Simulation summary

Task: estimate the PBEsol on HSE06 geometries result for Ru on Al's site in wurtzite AlN [P63mc] (charge -1, spin 1, about C3v symmetry, nucleus: Al with 4 N at 1.86 to 1.93 Å, 3.21 Å from the atom with the most spin, mean of 3 alike) (remark: the ground state is unsure; the isotropic part lacks core polarization).
Answer: isotropic component of the aluminum-27 hyperfine interaction 5.72 MHz and axial part b of the aluminum-27 hyperfine interaction (A∥ = A_iso + 2b) 0.50 MHz